wurtzite ZnO with Cd on 8.33% of the cation sites, (0001) film at -3% biaxial strain, one quasi-random Zn44Cd4O48 cell by DFT (PBEsol) (remark: not checked against measurements; the gap is narrow, which makes responses unsure) -> ε11^S (static, ⊥ c) 10.31, static dielectric tensor component ε33 at fixed strain 10.83